Crystal, System, Method, Remark, Ionization potential [eV]
TlI, nanosheet, HSE06@PBE, -, 5.68
MoW2S3Se3, sheet, HSE06, doubtful, 6.24
ZrPtS4, "nanosheet, +1% in-plane uniaxial strain perpendicular to the shortest lattice vector", HSE06@PBE, -, 6.44
InSbSeTe2, nanosheet, HSE06@PBE, doubtful, 5.19
Zn2NCl, nanosheet, WC, doubtful, 4.14
Sc2SSeTe, nanosheet, HSE03, doubtful, 5.87
CdTeMoO6, nanosheet, PBEsol, -, 8.02
HgBr2, nanosheet, HSE06, -, 7.77